Simulation summary

Crystal  Space group  System  Functional  Distance from niobium to the furthest atom in its first coordination sphere [angstrom]  (100) out-of-plane strain [%]
VNbTi<sub>2</sub>N<sub>4</sub>  C2/m  +0.8% isotropic strain within the (100) plane  r²SCAN  2.172  -0.649